DFT results

amorphous SiO2 with a NiTi metal gate | DFT-r2SCAN (remark: a learned potential made the glass; the effective work function missed its lab check) | work per unit area to separate the interface without relaxation 2.023 J/m²
amorphous SiO2 with a Cu3Ca metal gate | DFT-r2SCAN (remark: a learned potential made the glass; the effective work function missed its lab check) | work per unit area to separate the interface without relaxation 1.880 J/m²
NiSc on amorphous SiO2 | DFT-r2SCAN (remark: a learned potential made the glass; the effective work function missed its lab check) | work per unit area to separate the interface without relaxation 2.072 J/m²
amorphous SiO2 with a HfNi metal gate | DFT-r2SCAN (remark: a learned potential made the glass) | work per unit area to separate the interface without relaxation 2.071 J/m²
MoW on amorphous SiO2 | DFT-r2SCAN (remark: a learned potential made the glass; the effective work function missed its lab check) | work per unit area to separate the interface without relaxation 1.780 J/m²
amorphous SiO2 with a Fe3Nb metal gate | DFT-r2SCAN (remark: a learned potential made the glass) | work per unit area to separate the interface without relaxation 1.570 J/m²
Nb3Ir on amorphous SiO2 | DFT-r2SCAN (remark: a learned potential made the glass) | work per unit area to separate the interface without relaxation 1.989 J/m²
α-In2Se3 monolayer (octahedral In down) on an IrTe2 electrode | r²SCAN+rVV10 | energy per unit area to separate the interface into unrelaxed slabs 0.362 J/m² | height of the monolayer above the substrate surface 3.106 Å | vacuum-level shift ΔE_vac upon sheet adsorption -0.891 eV
Os3Al on amorphous SiO2 | DFT-r2SCAN (remark: a learned potential made the glass) | work per unit area to separate the interface without relaxation 1.119 J/m²
amorphous SiO2 with an IrMo metal gate | DFT-r2SCAN (remark: a learned potential made the glass) | work per unit area to separate the interface without relaxation 1.339 J/m²
amorphous SiO2 with a W3Ru metal gate | DFT-r2SCAN (remark: a learned potential made the glass) | work per unit area to separate the interface without relaxation 1.482 J/m²
amorphous SiO2 with a Ta3Hf metal gate | DFT-r2SCAN (remark: a learned potential made the glass; the effective work function missed its lab check) | work per unit area to separate the interface without relaxation 2.746 J/m²